Simulation summary

crystal	case	functional	remark	result
amorphous indium-gallium oxide (1:1 In:Ga)	O atom (bonded to 3 In at 2.07 to 2.19 Å), no defects, quench #5	r2SCAN with semicore states	such values missed their lab check; a learned potential made the glass	¹⁷O quadrupolar coupling constant C_Q 5.70 MHz
Al(N(CH₃)₂)3 adsorbed on the Al-terminated NiAl(100) surface	-	rev-vdW-DF2	-	shortest Al(adsorbate)–Al(surface) bond length 2.53 Å; nearest surface Al distance from adsorbate N 2.02 Å; d_max(Al-N) within the adsorbate 2.03 Å; d_max(C-N) within the adsorbate 1.49 Å
H interstitial in amorphous In-Hf-Zn-O (In:Hf:Zn = 3:1:2)	sample-averaged	DD-PBE0	a learned potential made the glass; the activation energy is too high, to judge by measurements on In-Ga-Zn oxides	migration energy for long-range transport measured from the global-minimum site, charge state +1 1.31 eV
the gas-phase dissociative electron attachment e⁻ + Mo(CO)(PMe3) → Mo(PMe3)⁻ (as loosely held pieces) + CO	-	ωB97M-V//ωB97X-D3(BJ)	not checked against measurements	0 K thermochemical limit for the reaction 0.96 eV
heavily Ce-doped In₂O₃ (Ia-3) with 3.12% substitution on the In sublattice (9.5×10²⁰ cm⁻³)	charge-neutral periodic doping, site bonded to 6 oxygen atoms, cell fixed to the undoped r2SCAN lattice, dopant site symmetry 2, no spin-orbit interaction	TASK on r2SCAN geometries	not checked against measurements; another form is close in energy, and other methods may prefer it; dopant states pin the Fermi level, so the carrier count is an estimate	mean energy of the lowest majority-spin Ce f level in the conduction band (above the valence band edge) 3.37 eV; bottom of the lowest majority-spin Ce f level in the conduction band (above the valence band edge) 3.32 eV; top of the lowest majority-spin Ce f level in the conduction band (above the valence band edge) 3.38 eV; filling of the lowest majority-spin Ce f level in the conduction band 57 %; share on Ce of the lowest majority-spin Ce f level in the conduction band 96 %
amorphous In-Ga-Zn oxide (In:Ga:Zn = 2:3:1)	O atom (bonded to 1 In, 1 Ga and 1 Zn; 3.17 Å from the defect) at an O vacancy (charge 0; the missing O was bonded to 2 In and 2 Ga; nearest metals Ga at 1.7 Å, In at 1.9 Å, Ga at 2.6 Å, In at 2.7 Å and Ga at 3.6 Å)	r²SCAN	such values missed their lab check; a learned potential made the glass	¹⁷O quadrupolar coupling constant C_Q 5.64 MHz; electric field gradient asymmetry parameter 0.23
H-covered Si(110) with one adatom bound to each topmost Si	etch step (*Si)(*SiH)SiF2 + HF(g) + HF(g) → (*Si)SiF3 + *SiH2 + HF(g) (HF breaking the Si-Si chain bond, with a second HF as the proton's relay; once the site has reacted with 1 HF), 1.25 nm² surface cell	HSE06-D3(BJ)//r2SCAN+rVV10	r2SCAN+rVV10 missed its lab check on barriers; a lower path may exist; other bonds change too	intrinsic activation barrier (referenced to the adsorbed reactants) 1.84 eV; barrier height relative to the separated reactants 1.22 eV; E(TS) − E(adsorbed products) 2.04 eV
Ru(0001)-(2×2) with 0.25 ML of O in hcp sites	F atom (bonded to C, and to Ru of the surface) of intact adsorbed CH3F, adsorbate coverage of 0.99 per nm²	PBEsol ΔSCF on r2SCAN+rVV10 geometries	not checked against measurements	BE(F 1s) + Φ(adsorbate-free surface) − BE(F 1s, F bonded to C in CH₃F gas) -1.25 eV